formula  symmetry  method  bulk resistivity at room temperature [uOhm cm]
MgZr2  #166  r²SCAN  58